| Crystal | Space group | System | Theory | Result |
|---|---|---|---|---|
| Co4 Si4 Ti1 Zr1 | P4/mmm | superlattice period 1 + 1 | BEEF-vdW | V/N 13.2 Å³ per atom |
| Co1 Cu2 | Cmcm | - | hybrid DFT (HSE06) | magnetization M 0.66 Bohr magnetons per atom |